PBEsol (partly with r2SCAN force constants) + T-matrix and Boltzmann transport run on 3C-SiC, Ni atom occupying a Si lattice site, q = +2, defect density 1×10²⁰ cm⁻³, without phonon-carrier scattering (remark: the same calculation in r2SCAN missed its lab check on dopants that give free carriers; from a small supercell, whose images affect the defect strongly) finished: average phonon-defect scattering rate at 2 THz due to the mass difference only = 0.099 ns⁻¹, average phonon-defect scattering rate at 3 THz due to the mass difference only = 0.62 ns⁻¹, average phonon-defect scattering rate at 4 THz due to the mass difference only = 2.7 ns⁻¹, average phonon-defect scattering rate at 6 THz due to the mass difference only = 41 ns⁻¹, average phonon-defect scattering rate at 8 THz due to the mass difference only = 89 ns⁻¹, average phonon-defect scattering rate at 12 THz due to the mass difference only = 40 ns⁻¹
r2SCAN-D4//PBE0-D3(BJ) run on gas-phase reaction Sc(OMe)3 → Sc(OMe)2 + OMe (remark: not checked against measurements) finished: bond dissociation energy at 298 K (as an enthalpy) = 450.5 kJ/mol
r2SCAN on HSE06 geometries run on ZnGaInO4 (P2/m), vanadium atom occupying a Ga lattice site, Ga and Zn ordered in rows, charge +1, spin 1/2, about Cs symmetry, nucleus: V with 5 O at 1.71 to 2.12 Å, part of the defect and with the most spin (remark: not checked against measurements) finished: eQV_zz/h (⁵¹V) = -7.19 MHz
rev-vdW-DF2//r2SCAN+rVV10 run on XeF2 on a Si(100)-(2×1) slab whose dimer atoms each carry one F, coverage 0.85 per nm², reacted: split into Xe (unbound) and 2 × F (on Si), 2 Xe-F bonds opened (remark: not checked against measurements; other products may be lower) finished: reactive adsorption energy relative to the gas-phase molecule (negative = exothermic) = -6.57 eV
rev-vdW-DF2 run on Si2Cl6 surface species on NiSi(010) with Ni and Si in the outermost layer (axis lengths b < a < c) finished: adsorption-induced change in zero-point energy = 0.02 eV, net adsorbate charge (Bader partitioning of the electron density) = -0.09 e, change in work function due to adsorption of one adsorbate per 1.16 nm² = -0.26 eV, wavenumber of the stiffest harmonic adsorbate mode = 581 cm⁻¹
HSE06 ΔSCF on r2SCAN geometries run on AlN, antisite N on the Al sublattice, charge 0, atom: Al with 4 N at 1.80 to 1.91 Å, 4.0 Å from the defect (remark: such values missed their lab check, which had only other elements) finished: Al 2p core-level shift relative to the perfect crystal = -0.70 eV
r2SCAN-D4//ωB97X-D3(BJ) run on gaseous BH2Br, name: bromoborane finished: adiabatic IP = 10.57 eV
DFT (r2SCAN) run on near-interface H-decorated C_Si defect in the polar-face SiO2/4H-SiC stack, in the 4H-SiC, 0.8 Å away from interface 1 with SiO2, Si face (0001) (remark: one site in one model; the passivant doesn't stay bonded at the defect; this method missed its lab check) finished: Si-H bond length, charge state 0 = 1.484 Å, harmonic wavenumber of the Si-H stretching vibration for charge state 0 = 2208 cm⁻¹, anharmonic ν̃(Si–H) stretch, charge state 0 = 2142 cm⁻¹, harmonic ω(Si-D) at charge state 0 = 1589 cm⁻¹, ν_anh(Si-D), charge 0 = 1555 cm⁻¹
r2SCAN+rVV10 run on α-cristobalite SiO2(101) with 4.9 single silanols per nm², band of the Mo-O stretch of O bonded to Mo and Si (mixed with the Si-O stretch of O bonded to Mo and Si; one mode per cell) at the reacting site after the step O-MoCl4* + H2O + H2O → O-MoCl3(OH)* + HCl + H2O (earlier: MoCl5 binds at O-H and loses Cl as HCl), 1.6 nm² cell (remark: such values missed their lab check in r2SCAN+rVV10; the product may have lower forms) finished: band position (harmonic approximation) = 965 cm⁻¹, harmonic band position after H → D exchange = 965 cm⁻¹
PBE0-D3(BJ)/SMD//B3LYP-D4 with 12 explicit outer waters run on formation of [TiO(H3PO4)(H2O)4]²⁺ from [TiO(H2O)5]²⁺ and H3PO4 in aqueous solution with release of H2O, ligand, in any protonation state: phosphate (remark: not checked against measurements, and ωB97M-V/SMD's mean absolute error on binding constants is 1.8 log units) finished: logarithmic equilibrium constant log K at 25 °C = -0.9
RPBE ΔSCF on r2SCAN+rVV10 geometries run on clean Si-Co-Si trilayer-terminated CoSi2(111), surface Co atom (bonded to 7 Si, and to Cl of the adsorbate; 0.5 Å below the adsorbate-free surface's top heavy atom; one of 2 alike) beside reacted Cl2 (split into 2 × Cl (on Co and Si)), coverage = 0.91/nm2 (remark: its lab check passed, but had no case like this; other products may be lower) finished: EB(Co 2p3/2) − EB(substrate Co 2p3/2) = -0.32 eV
RPBE on rescaled r2SCAN geometries run on W (Im-3m), unsupported (110) film with a thickness of 4.04 nm, made, number of atomic layers N = 18 (remark: not checked against measurements) finished: excess energy with respect to bulk at 0 K = 0.156 eV/atom, (E − E_bulk)/A at 0 K (A the nominal surface area) = 3.10 J/m²
r2SCAN+rVV10//rev-vdW-DF2 run on elementary step Ti(NH)F* → Ti(NH)* + F* at the N/Ti-terminated (100) surface of TiN (remark: this method puts whole depositions too far uphill) finished: reaction energy for separately adsorbed reactants and products = 1.51 eV
ωB97X-D3(BJ) run on gaseous ScCl2(OEt)⁺, doublet, cation of: dichloro(ethoxo)scandium finished: center-to-ligand Sc-Cl separation = 2.218 Å, Sc–O distance = 2.074 Å, θ(Cl–Sc–Cl) = 120 degrees, Cl-Sc-O bond angle = 106 degrees
PBEsol on rescaled r2SCAN geometries run on TaN (P-6m2), unsupported (0001) film with a thickness of 1.3 nm, made, 9 atomic layers, symmetric Ta termination (remark: functionals differ widely on its moments) finished: max. site magnetic moment = 0.00 μB
r2SCAN+rVV10 run on hydroxylated monoclinic HfO2(-111) with 2.3 terminal and 2.3 bridging OH/nm², reaction O-H* + AlEt3 → O-AlEt2* + C2H6 (first ligand exchange), periodic surface cell, 1.31 nm² (remark: this method missed its lab check on barriers; other bonds change too) finished: activation energy with respect to the adsorbed reactant = 0.46 eV, saddle-point energy relative to the separated reactants = -1.68 eV, reverse barrier height with respect to the products in their adsorbed state = 0.92 eV
r2SCAN+rVV10 run on 4-atom Rh cluster on the bare GaN(10-10) surface, without surface reaction (remark: this method missed its lab check; a larger cell may hold a lower, longer shape) finished: energy of the heaped or upright form less the flat-lying form = 0.20 eV
transition-state theory on rev-vdW-DF2//r2SCAN+rVV10 (no better than guessing on published processes) run on pair of bare W(110) and, as its reference, amorphous SiO2 with 4.1 OH/nm², initial uptake of TaCl5 with no inhibitor, precursor pressure of 10 Pa (remark: this method missed its lab check on sticking probabilities; first steps on ideal surfaces, not a film's selectivity; one patch of a glass that a learned potential made; the slab has a lower form; this approach missed its lab check on selectivity; uptake on W(110) may be too high) finished: log10 of the ratio of the uptake rate on W(110) to that on SiO2 at 250 °C = 0.4, log10 of the ratio of the uptake rate on W(110) to that on SiO2 at 400 °C = 0.8, log10 of the ratio of the uptake rate on W(110) to that on SiO2 at 550 °C = 1.0
RPBE ΔSCF on r2SCAN+rVV10 geometries run on bare Rh(111), O atom (bonded to C, and to Rh of the surface) of intact adsorbed EtCOOH, coverage 1.01 per nm² (remark: its lab check passed, but had no case like this) finished: binding energy Eb of the oxygen 1s level with respect to the Fermi energy after calibration to one experimental line = 532.06 eV
ωB97M-V without VV10//ωB97X-D3(BJ) run on gaseous WOCl4(NCMe), name: (acetonitrile)tetrachlorooxotungsten (remark: not checked against measurements) finished: average static electronic dipole polarizability = 20.5 Å^3
rev-vdW-DF2 run on pristine Cu2O(111), ordered monolayer of the amine C8H19N (R-NH2 → RNH2*, R = octyl), 4.84 molecules per square nanometre, with 3 in the computational cell (remark: this kind of calculation missed its lab check; a non-stoichiometric surface may be more stable; not every molecule is bonded to the surface; includes a rearrangement of the surface) finished: molecular layer thickness, taken as the vertical distance from the uncoated surface's top atom to the layer's top atom, H not counted = 10.0 Å
ωB97X-D3(BJ) run on reactant complex of the gas-phase reaction Al(CH3CH(CH3)O)(CH3)2 + Si(OH)(NH2)3 → Al(OSi(NH2)3)(CH3)2 + CH3CH(CH3)OH, singlet; second reactant: a molecular model of a silanol on nitride; surface modeled: silicon nitride finished: H–O separation for the bond created by the reaction = 1.68 Å, H-O MBO (bond formed on reaction) = 0.10
r2SCAN+rVV10 with PBEsol's Born charges and ε∞ run on rutile modification of TiO2, coherent (001) film at 0% biaxial strain, one P42/mnm domain, ideal rutile axes chosen so that a ≤ b, 0 K, strain held constant (remark: this method missed its lab check; functionals disagree over twofold along one direction; undoped rutile TiO2 comes out much too soft) finished: avg. static dielectric constant κ = 326, total (electronic + ionic) out-of-plane dielectric constant = 441, total (electronic + ionic) dielectric constant along a = 268, b-axis static dielectric constant = 268, static dielectric constant along c = 441
HISS run on fluorine incorporated in place of oxygen in an amorphous oxide of In, Ga and Zn in the atomic ratio 4:1:1 (remark: a learned potential made the glass; not checked against measurements; the sites that gave a value needn't be typical) finished: std. dev. of ΔEr among sites (O vacancy filling, reactant ½F2, charge state 0 to +1, Fermi level at the CB minimum) = 0.18 eV, std. dev. of ΔEr among sites (O vacancy filling, reactant ½F2, charge state +2 to +1, Fermi level at the CB minimum) = 0.36 eV